{"compound": "cubic CuMgRhSn", "space_group": "F-43m", "system": "(1 1 0) face, 8.9 Å thin film", "method": "DFT (PBEsol)", "vacuum work function [eV]": 4.10}